First-principles data

Q: What does HSE06-D3(BJ)//r2SCAN+rVV10 give for the reaction Al(Me2amd)2* + F* → Al vacancy + AlF(Me2amd)2(g) (Me2amd = N,N'-dimethylacetamidinate) at a top Al atom (originally bonded to 6 F) on α-AlF3(01-12) at its sixfold site (1.92 nm² cell) (remark: not checked against measurements; a state may be metastable)?
A: The desorption energy (E$_{des}$) of the etch product is 4.61 eV.

Task: estimate the HSE06-D3(BJ)//r2SCAN+rVV10 result for the reaction Hf(OH)* + 3 Cl* → Hf vacancy + HfCl3(OH)(g) at a top Hf atom (originally bonded to 4 O and 3 Cl) on chlorinated m-HfO$_{2}$($\bar{1}$11) with 9.2 Cl/nm² (1.31 nm² surface cell) (remark: not checked against measurements; a state may be metastable; includes the strain of a crowded layer; may include a rearrangement of the surface).
Answer: desorption energy (E$_{des}$) of the etch product 3.07 eV

Q: What does HSE06-D3(BJ)//r2SCAN+rVV10 give for the reaction Ni(acnac)2* → Ni vacancy + Ni(acnac)2(g) (acnac = 4-iminopent-2-en-2-olate) at a top Ni atom (originally bonded to 5 Cl) on (10$\bar{1}$4) facet of NiCl$_{2}$ (1.44 nm² surface cell) (remark: not checked against measurements)?
A: The desorption energy (E$_{des}$) of the etch product is 2.20 eV.

Task: estimate the RPBE//r2SCAN+rVV10 result for the reaction Mn(CNCH3)* + 2 Cl* → Mn vacancy + MnCl2(CNCH3)(g) at a top Mn atom (originally bonded to 5 Cl) on (10$\bar{1}$4) facet of MnCl$_{2}$ (1.58 nm² surface cell) (remark: not checked against measurements).
Answer: desorption energy (E$_{des}$) of the etch product 0.82 eV

Task: estimate the HSE06-D3(BJ)//r2SCAN+rVV10 result for the reaction Hf(OH)* + 3 F* → Hf vacancy + HfF3(OH)(g) at a top Hf atom (originally bonded to 6 F; already out on the surface, 6.3 Å from its lattice site) on fluorinated monoclinic HfO2(-111), with 18.3 F per nm² (in a rebuilt form of the surface, 1.31 nm² cell) (remark: not checked against measurements; the surface has many rebuilt forms, and lower ones may exist; the surface is metastable, as it has a lower form).
Answer: desorption energy (E$_{des}$) of the etch product 2.57 eV

Q: What does r2SCAN+rVV10 give for the reaction ZrH3* + F* → ZrH3F(g) at the added Zr atom (originally bonded to 6 F) on β-ZrF4(100) with one added ZrF4 unit (1.54 nm² cell) (remark: not checked against measurements)?
A: The desorption energy (E$_{des}$) of the etch product is 2.97 eV.

Q: What does r2SCAN+rVV10 give for the reaction Ba(OCH3)* + F* → Ba vacancy + BaF(OCH3)(g) at a top Ba atom (originally bonded to 7 F) on (111) facet of BaF$_{2}$ (1.48 nm² surface cell) (remark: not checked against measurements)?
A: The desorption energy (E$_{des}$) of the etch product is 5.84 eV.

Q: What does r2SCAN+rVV10 give for the reaction Zr(en)* + 4 F* → ZrF4(en)(g) (en = ethylenediamine) at the added Zr atom (originally bonded to 6 F) on β-ZrF$_{4}$(100) with one added ZrF$_{4}$ unit (1.54 nm² surface cell) (remark: not checked against measurements)?
A: The desorption energy (E$_{des}$) of the etch product is 3.38 eV.

Task: estimate the rev-vdW-DF2//r2SCAN+rVV10 result for the reaction Ga(py)* + 3 F* → Ga vacancy + GaF3(py)(g) (py = pyridine) at a top Ga atom (originally bonded to 5 F) on GaF$_{3}$(01$\bar{1}$2) (5-fold-coordinated site) (2.01 nm² surface cell) (remark: not checked against measurements).
Answer: desorption energy (E$_{des}$) of the etch product 4.09 eV

Task: estimate the ωB97M-V//r2SCAN+rVV10 result for the reaction Ni(PMe3)* + 2 F* → Ni vacancy + NiF2(PMe3)(g) at a top Ni atom (originally bonded to 5 F) on (110) facet of NiF$_{2}$ (1.20 nm² surface cell) (remark: not checked against measurements; a structure isn't fully relaxed; another spin state is close in energy).
Answer: desorption energy (E$_{des}$) of the etch product 6.45 eV